Computed values

| formula | symmetry | system | theory | result |
|---|---|---|---|---|
| Ba2O12Rb3ReSiW | P-1 | gap: HSE06, wavelength: 589, thickness: 500 | r2SCAN with independent particles and HSE06's gap, at long wavelengths | static refractive index in the independent-particle approximation 1.69; zero-frequency birefringence at the independent-particle level 0.016 |
| Ag2InAlTe4 (silver indium aluminum telluride) | P2221 | - | HSE06 | calculated lowest direct bandgap 1.44 eV |
| Sr2Zr7O16 (strontium zirconium oxide) | P-1 | - | r2SCAN | V/N 12.7 Å^3/atom |
| ThFe2Si2 (thorium iron silicide) | I4/mmm | - | PBEsol | shear modulus μ 93 GPa; Young's modulus E 236 GPa |
| BCu2LaS4 | P3121 | (11-20) surface plane | r2SCAN | γ_surf 0.70 J m-2 |
| Pt2ZnAlGeSi | Pnma | - | r2SCAN, from the optical spectrum | intraband plasma frequency 5.84 eV |
| GeB3 | Imma | - | DD-r2SCANH with spin-orbit coupling | smallest vertical gap relative to the band gap Eg, both from DD-r2SCANH 0.01 eV |
| chalcopyrite Sb2SiZn | - | - | HSEsol | calculated lowest direct bandgap 1.38 eV; density 5.22 g/cm3; signed distance to the hull of all other phases (positive above) 40 meV atom⁻¹ |
| Mg2MoO4 | Fd-3m | - | r2SCAN | density 4.48 g/cm3; signed distance to the hull of all other phases (positive above) 199 meV atom⁻¹; atomization energy per atom 5.36 eV per atom |
| Th-Pt-Sn compound ThPt2Sn | P63/mmc | - | r2SCAN | density 14.22 g/cm3; signed distance to the hull of all other phases (positive above) 32 meV atom⁻¹; atomization energy per atom 6.17 eV per atom; DOS at the Fermi level 0.62 per eV per atom |
| Ta2W3Si10 (tantalum tungsten silicide) | C2/m | (20-3) surface plane | r2SCAN | γ_surf 2.43 J m-2 |
| perovskite-type BInSc3 | - | spin-orbit: if heavy | r2SCAN with the coupling to phonons | Sommerfeld constant from r2SCAN with any spin-orbit coupling correction included 16.62 mJ/(mol K²) |
| Ra2PbTiO6 | P4mm | - | G0W0@r2SCAN | G0W0 onset of fast impact ionisation for electrons 10.1 eV; calculated G0W0 quasiparticle gap used in the ionisation rate calculation 2.26 eV; G0W0 quasiparticle lifetime of electrons 15 eV above the conduction band minimum 1.87 fs |
| GeSiTc6 | P4/mmm | (104) surface plane | PBEsol | workfunction 4.82 eV |
| divanadium pentoxide | P4/n | - | r2SCAN+rVV10 | shear modulus μ 38.2 GPa; Young's modulus E 87.2 GPa |
| CsLa2Ag3Te5 (cesium lanthanum silver telluride) | Cmcm | - | r2SCAN+rVV10 | shear modulus μ 18 GPa; Young's modulus E 46 GPa |